Within DFT-HSE06, ReWS3Se (space group P3m1) is found to have a calculated bandgap of 0.0 eV. zinc silicon nitride (space group R3m) (-1.2% equibiaxial strain in (0001)) was studied in DFT-PBEsol, where its lowest Γ-point phonon frequency excluding acoustic modes (imaginary reported as negative) equals 161.8 1/cm. TiNiGe2 (space group Pmn21) (-2.25% biaxial strain in the (001) plane) was studied in DFT (LDA), where its V/N equals 13 Å^3/atom. Within DFT (LDA), zirconium(IV) silicate (space group F-43m) is found to have a calculated bandgap of 5.2 eV. In the lab, ZrSiO4 (amorphous) shows a band gap of 6.0 eV.